At the r2SCAN level, Nb2AuB3 [Cmcm] shows a volume of 11 Å³/atom.

According to r²SCAN+rVV10, PF5 [P63/mmc] has a volume of 12 Å³/atom.

According to r²SCAN+rVV10, MgZnBeTe3 [Cc] has a volume of 28 Å³/atom.

According to r2SCAN, Sc4Ir3Hg3 [P4/mmm] has a volume of 19 Å³/atom.

According to r²SCAN+U, Gd15MgTi15SiO48 [P1] has a volume of 12 Å³/atom.

According to r2SCAN, Sc7Ga(AsO4)8 [I-42m] has a volume of 11 Å³/atom.

At the r2SCAN level, Na4Mg4RhBi3 [C2/m] shows a volume of 27 Å³/atom.

According to r2SCAN, Zr7Ta2N9 [Fm-3m] has a volume of 12 Å³/atom.